We ran MS1 on a (0 0 1)-oriented intermetallic Ti₅VIr₆ surface in No. 71 (18.2 Å thick film) (remark: doubtful: it includes the strain energy of another functional's geometry) and found that its surface energy σ is 2.81 J/m^2.